Computed values

NiCu5(100) surface in C2/m (d_slab = 4.1 Å) was studied in optB88-vdW, where its E_surf equals 1.55 J/m². Within DFT (r2SCAN), CaMgMn3O8 in Cm is found to have a density of 4.223 g/cm³, an average nearest-neighbor distance of 1.917 Å, a cell length a of 10.52 Å, a cell length b of 5.781 Å, a c-axis length of 4.888 Å and a conventional unit cell angle β of 109.1 deg.